At the RPBE level, a C_3≡Si• defect near the interface of SiO₂ on the polar faces of 4H-SiC (0.8 Å into the 4H-SiC from interface 1, the Si face, (0001), of 4H-SiC against SiO2, total charge 0, reaction: Si-H → bare Si + H on a nearby anion) (remark: one path at one site in one model; the same calculation in HSE06 missed its lab check) shows a forward activation energy of 2.82 eV.
At the HSE level, the Mn-N pair (Mn(Ga)–Nᵢ) in GaN (charge 0, spin 5/2, about C1 symmetry, nucleus: N with 1 N at 1.30 Å, 2 Ga at 1.96 to 1.98 Å and 1 Mn at 2.01 Å, part of the defect, 2.01 Å from the atom with the most spin) (remark: a state with opposed spins is lower; not HSE06's ground state) shows a net p-electron spin within the atom's projector augmented-wave sphere of 0.057 electrons.
According to r2SCAN+rVV10, the band of the bend of SH bonded to three Zn (the higher in wavenumber of 2 such; one mode per cell) at the reacting site after the step S-H* + HfCl4 → S-HfCl3* + HCl on zinc-blende ZnS(110) with 1 ML of H₂S (one per surface Zn), one-third dissociated into SH and H (1.2 nm² supercell) (remark: not checked against measurements; the product may have lower forms) has an IR band intensity per simulation cell (electric field along the surface normal) of 1.3 km/mol.
At the HSE level, the Si-vacancy pair (Si(Al)–Vac(N)) in AlN (μ_tot(q = 0) = 0 μB, μ_tot(q = -1) = 1 μB) (remark: from an extrapolated curve; such barriers missed their lab check, and real ones can be far lower) shows a classical electron trapping barrier from configuration-coordinate potential energy curves, defect charge 0 before capture of 0.00 eV.
At the r2SCAN ΔSCF level, an In atom (neighbours O at 2.12, 2.15, 2.19, 2.20 and 2.39 Å; H at 1.80 Å; nearest metal In at 3.27 Å; 1.8 Å from the defect) at interstitial H (charge -1; as H on metal; nearest metals In at 1.8 Å, In at 2.1 Å, In at 3.1 Å, Ga at 3.3 Å and Ga at 3.3 Å) in amorphous In-Ga oxide (In:Ga = 1:1) (remark: not checked against measurements; a learned potential made the glass; usually not the lowest form at this charge; includes a lasting rearrangement of the glass; without the cell's charged background, about 0.2 eV higher per unit of positive charge) shows an In 3d core-level shift (CLS) from the mean In binding energy in the pristine film of -0.37 eV.
According to HSE, Zn on Si's site near the interface of pseudomorphic Si0.75Ge0.25 on Si(001) (2.0 Å into the Si from interface 1, Si coordination 4) (remark: one site in one model; this method missed its lab check) has a Hubbard U of the defect level, U_eff, with q = -1 as the middle charge state of 0.37 eV.
According to DD-r2SCAN, the Ga-vacancy pair (Ga(Al)–Vac(O)) in theta-Al₂O₃ in C2/m (charge-state-specific ground-state geometry) (remark: not checked against measurements) has a defect relaxation volume for q = 0 of -0.2 Å3, a biaxial strain coefficient of the formation energy, (001) plane, tensile strain positive, charge state q = 0 of 43 meV/% and a strain derivative of the defect formation energy under uniaxial tension along [100], charge state 0 of -37 meV/%.
At the r2SCAN+rVV10 level, wurtzite AlN with Zn on 8.33% of the cation sites and Ti on 8.33% of the cation sites ((0001) film at +2% biaxial strain, one quasi-random Al40Zn4Ti4N48 cell, uniform polarization reversal through the layered hexagonal structure) (remark: this method missed its lab check; real films switch at far lower fields) shows a forward intrinsic coercive field (maximum-slope estimate from the switching path) of 22.9 MV/cm and an intrinsic switching field from the maximum slope of the energy path, backward of 22.2 MV/cm.
According to GGA-PBEsol, an ordered alloy with O substituting for 1 of 16 Ge atoms in Ge in Fd3̄m (Ge₁₅O, Imm2, net charge 0, tensile axis [111], other σij = 0) (remark: the cell distorts with no load, and only one orientation of that was followed) has a σ_true at 1% tensile strain of 1.05 GPa, a σ_true at 2.5% tensile strain of 2.57 GPa, a σ_true at 5% tensile strain of 4.73 GPa, a σ_true at 7.5% tensile strain of 6.56 GPa, a σ_true at 10% tensile strain of 8.17 GPa and a σ_true at 12.5% tensile strain of 9.30 GPa.
At the r2SCAN molecular dynamics level, the recoil ejection of AlBr from the surface of (110) surface of aluminum, initially bare, with 4.4 bromine atoms added per square nanometer (COM kick to AlBr along the outward normal, E_recoil = 3.15 eV, 7 Al-Al bonds to slab, group's Al at depth 2.31 Å from topmost atom, A_cell = 0.90 nm², T = 0 K, one run) shows a sphere-integrated magnetic moment on the AlBr fragment after 23.21 fs of 0.00 Bohr magnetons, a sphere-integrated magnetic moment on the AlBr fragment after 46.58 fs of 0.00 Bohr magnetons, a sphere-integrated magnetic moment on the AlBr fragment after 73.85 fs of 0.00 Bohr magnetons, a sphere-integrated magnetic moment on the AlBr fragment after 105.02 fs of 0.00 Bohr magnetons, a sphere-integrated magnetic moment on the AlBr fragment after 147.87 fs of 0.00 Bohr magnetons and a sphere-integrated magnetic moment on the AlBr fragment after 202.41 fs of 0.00 Bohr magnetons.
At the HSE level, the Sn-vacancy pair (Sn(In)–Vac(In)) in bixbyite In₂O₃ (first In site 6-coordinate by O, mean 2.18 Å, second In site 6-coordinate by O, mean 2.19 Å, spin-only moments 1 μB (charge -1) and 0 μB (charge -2), charge -2 in a higher-lying local minimum) (remark: one charge is never the lowest (negative U)) shows a ΔQ (-1/-2) of 2.59 amu^½ Å and a peak atomic displacement for the -1/-2 charge-state pair of 0.12 Å.
At the optB88-vdW on rev-vdW-DF2 geometries level, an ordered monolayer of the sulfonic acid C18H38O3S (R-SO3H → RSO3* + ½ H2, R = octadecyl) on bare Ta(110) (5.21 molecules per nm², 2 per cell) (remark: not checked against measurements) shows a per-molecule reaction energy ΔEr (from the uncoated surface and gaseous reactant, ΔEr < 0 favorable) of -4.63 eV.
At the r2SCAN+rVV10 level, the reaction AsH3(g) + Cl* → AsH2* + HCl(g) (exchange with a surface group; the molecule's H atom bonds to the surface group's Cl atom, and the rest of the molecule stays on the surface) at a surface Ga atom on otherwise clean GaP(001)-2×4 with mixed dimers (a neighbouring P bears H, 2.36 nm² cell) shows a ΔZPE‡ relative to the adsorbed pre-reaction complex of -0.06 eV, a vibrational zero-point contribution to the saddle-point energy relative to the reactants at infinite separation of -0.02 eV and a change in zero-point energy from isolated reactants to isolated products of -0.02 eV.
At the r²SCAN level, Li-substituted ZnTe (F-43m, 1.56% Li occupancy on the Zn site, 2.8×10²⁰ cm⁻³) (regular array of uncharged dopant atoms, r2SCAN+rVV10-optimized cell of the undoped host, spin-orbit effects omitted) (remark: not checked against measurements) shows a distance of EF below the VB edge of 0.099 eV and an EC − EF of 1.965 eV.
At the RPBE on r2SCAN geometries level, dissolved Re in RuSi in Pm-3m (rich limits set by the pure elements or spontaneous vacancies, ignoring other compounds) (remark: the same calculation in r2SCAN missed its lab check) shows an equilibrium activation energy Q for diffusion via Ru vacancies in the Ru-rich limit, measured from its lowest-energy site of 5.26 eV and an equilibrium activation energy for diffusion by the Ru vacancy mechanism, relative to its most stable site (Si-rich limit) of 4.79 eV.
According to r2SCAN+rVV10, Ge-site Rh in α-GeSe (remark: this charge state isn't settled) has a d_min(Rh–Se), q = +1 of 2.52 Å, a displacement of Rh from the lattice site in charge state +1 of 1.00 Å, a d_min(Rh–Se), q = 0 of 2.51 Å and a displacement of Rh from the lattice site in charge state 0 of 0.98 Å.